DFT results

| Crystal | Symmetry | Theory | Refractive index at 589 nm (along a) | Refractive index at 589 nm (along b) | Refractive index at 589 nm (along c) |
|---|---|---|---|---|---|
| orthorhombic barium molybdate(VI) | Pnma | r2SCAN shifted to the HSE06 gap | 1.97 | 1.95 | 1.94 |